Calculated properties

CoTiTaO<sub>6</sub> (P4<sub>2</sub>nm, No. 102); r2SCAN+U shifted to the HSE06 gap; energy at which direct absorption first reaches 1 per micrometre 3.32 eV; calculated optical absorption onset relative to E<sub>g</sub> 0.53 eV; energy at which direct absorption first reaches 10 per micrometre 3.93 eV; direct contribution to the absorption coefficient at 589 nm 0.00 per μm; theoretical maximum power conversion efficiency of a 0.5 μm thick solar cell from direct absorption 1.9 %
KBiMn<sub>2</sub>Cl<sub>8</sub> (P-1, No. 2); r2SCAN+U+rVV10 shifted to the HSE06 gap; energy at which direct absorption first reaches 1 per micrometre 4.14 eV; calculated optical absorption onset relative to E<sub>g</sub> 0.09 eV; energy at which direct absorption first reaches 10 per micrometre 4.48 eV; direct contribution to the absorption coefficient at 589 nm 0.00 per μm; theoretical maximum power conversion efficiency of a 0.5 μm thick solar cell from direct absorption 0.0 %
C7H5NO5Sr (P-1); r2SCAN+rVV10 shifted to the HSE06 gap; energy at which direct absorption first reaches 1 per micrometre 4.38 eV; calculated optical absorption onset relative to E<sub>g</sub> 0.10 eV; energy at which direct absorption first reaches 10 per micrometre 4.51 eV; direct contribution to the absorption coefficient at 589 nm 0.00 per μm; theoretical maximum power conversion efficiency of a 0.5 μm thick solar cell from direct absorption 0.0 %
Cs<sub>4</sub>YF<sub>7</sub> (C2/m, No. 12); r2SCAN shifted to the HSE06 gap; energy at which direct absorption first reaches 1 per micrometre 7.20 eV; calculated optical absorption onset relative to E<sub>g</sub> 0.28 eV; energy at which direct absorption first reaches 10 per micrometre 8.75 eV; direct contribution to the absorption coefficient at 589 nm 0.00 per μm; theoretical maximum power conversion efficiency of a 0.5 μm thick solar cell from direct absorption 0.0 %
BaSi<sub>7</sub>N<sub>10</sub> (Pc, No. 7); r2SCAN shifted to the HSE06 gap; energy at which direct absorption first reaches 1 per micrometre 5.86 eV; calculated optical absorption onset relative to E<sub>g</sub> 0.58 eV; energy at which direct absorption first reaches 10 per micrometre 6.09 eV; direct contribution to the absorption coefficient at 589 nm 0.00 per μm; theoretical maximum power conversion efficiency of a 0.5 μm thick solar cell from direct absorption 0.0 %
SrCaPb<sub>2</sub>Br<sub>8</sub> (P2/m, No. 10); r2SCAN+rVV10 shifted to the HSE06 gap; energy at which direct absorption first reaches 1 per micrometre 4.37 eV; calculated optical absorption onset relative to E<sub>g</sub> 0.39 eV; energy at which direct absorption first reaches 10 per micrometre 4.76 eV; direct contribution to the absorption coefficient at 589 nm 0.00 per μm; theoretical maximum power conversion efficiency of a 0.5 μm thick solar cell from direct absorption 0.0 %
Li(XeF<sub>2</sub>)<sub>3</sub>(AsF<sub>6</sub>) (P2<sub>1</sub>, No. 4); r2SCAN+rVV10 shifted to the HSE06 gap; energy at which direct absorption first reaches 1 per micrometre 5.03 eV; calculated optical absorption onset relative to E<sub>g</sub> 0.08 eV; energy at which direct absorption first reaches 10 per micrometre 5.62 eV; direct contribution to the absorption coefficient at 589 nm 0.00 per μm; theoretical maximum power conversion efficiency of a 0.5 μm thick solar cell from direct absorption 0.0 %
CuMoO<sub>4</sub>-III (P-1, No. 2); r2SCAN shifted to the HSE06 gap; energy at which direct absorption first reaches 1 per micrometre 3.26 eV; calculated optical absorption onset relative to E<sub>g</sub> 0.03 eV; energy at which direct absorption first reaches 10 per micrometre 3.45 eV; direct contribution to the absorption coefficient at 589 nm 0.00 per μm; theoretical maximum power conversion efficiency of a 0.5 μm thick solar cell from direct absorption 2.4 %